{"compound": "the reaction RuCl2(CO)3* → RuCl(CO)3* + Cl* on Al-terminated RuAl(100) precovered with 14.9 Al per nm²", "system": "1.07 nm² cell", "method": "rev-vdW-DF2", "remark": "this method missed its lab check on clean surfaces' barriers; it may split as it lands; the layer is metastable; a lower path, on which other bonds change too, may exist", "activation barrier from the adsorbed reactant [eV]": 0.72}
{"compound": "a-Ga-Zn-O (cation ratio Ga:Zn = 1:2)", "system": "Ga atom (with a share of the trapped electrons; neighbours O at 1.87, 1.89 and 1.93 Å; nearest metal Zn at 2.43 Å; 4.1 Å from the defect) at interstitial H (charge -1; as a hydroxyl; nearest metals Ga at 2.3 Å, Zn at 2.4 Å, Zn at 2.6 Å, Zn at 2.7 Å and Zn at 3.0 Å)", "method": "LAK ΔSCF on r2SCAN geometries", "remark": "not checked against measurements; a learned potential made the glass; metals trap two of the electrons, and in HSE06 such forms are almost never as stable as charge +1; includes a lasting rearrangement of the glass; without the cell's charged background, about 0.2 eV higher per unit of positive charge", "core-level Ga 2p binding-energy shift (relative to its element's mean in the defect-free film) [eV]": -1.00}
{"compound": "amorphous In-Ga oxide (In:Ga = 2:1)", "system": "O atom (bonded to 2 In and 1 Ga; 3.16 Å from the defect) at an O vacancy (charge +2; the missing O was bonded to 1 In and 2 Ga; nearest metals Ga at 2.6 Å, In at 2.7 Å, In at 2.9 Å, Ga at 2.9 Å and Ga at 3.5 Å)", "method": "LAK on r2SCAN geometries", "remark": "such values missed their lab check; a learned potential made the glass; includes a lasting rearrangement of the glass", "quadrupole coupling C_Q of ¹⁷O [MHz]": 5.14}
{"compound": "cubic indium sesquioxide", "system": "Sn at the In position adjacent to an O monovacancy (Sn_In–V_O), on the In site with 6 O neighbours at a mean 2.19 Å, net spin 0 μB at charge +3 and 1 μB at charge +2", "method": "HSE06", "remark": "one charge is never the lowest (negative U); the pair isn't bound at some charges", "transition level above valence band (+3/+2) [eV]": 2.20, "transition level below conduction band (+3/+2) [eV]": 0.41}
{"compound": "H-terminated Ge(110) with one H per top-layer Ge atom", "system": "etch step (*Ge)(*GeH)2GeCl + Cl(g) → (*GeH)2GeCl2 + *Ge• (Cl• breaking the Ge-Ge back bond), 1.36 nm² cell", "method": "r2SCAN+rVV10", "remark": "not checked against measurements; without the halogen atom's spin-orbit coupling", "reaction energy (from the separated reactants to the product) [eV]": -1.66}
{"compound": "Si(100)-2×1 surface saturated with H–Si–Si–OH dimers, all oriented the same way within a row", "system": "O atom (in a molecule with no bond to the surface; bonded to H and C; donating an H bond to O) of intact adsorbed CF3COOH, coverage 0.85 per nm²", "method": "PBEsol ΔSCF on r2SCAN+rVV10 geometries", "remark": "not checked against measurements; the surface is metastable, as it has a lower form; at best metastable, as a reacted form is lower; less sure, as electrons probably drifted into a level that the hole pulls down", "core-level O 1s binding-energy shift (relative to O bonded to H and C in gaseous CF3COOH) [eV]": -2.78}
{"compound": "Nb4N3", "space_group": "I4/mmm, #139", "system": "Ni at the N position (Ni_N), the lowest of the inequivalent sites", "method": "optB86b-vdW on r2SCAN geometries", "remark": "not checked against measurements", "solution energy (against bulk Ni and N2) [eV]": 4.93}
{"compound": "Si-terminated C49-TiSi2(021) surface with one Si atom 5.1 Å below it replaced by Nb", "system": "axes a < c < b", "method": "RPBE on rescaled rev-vdW-DF2 geometries", "remark": "the same calculation in rev-vdW-DF2 missed its lab check on pure metals; the real surface would probably be partly covered by its own adatoms", "substitution energy (Nb taken from solid Nb, Si returned to solid Si) [eV]": 2.03}